DFT results

compound  space group  lab value  functional  unit-cell edge length a [Å]  lattice parameter c [Å]
TiS2  P-3m1  a = 3.405, c = 5.69 Å (octahedral)  PBE+D3(BJ)  3.357  5.517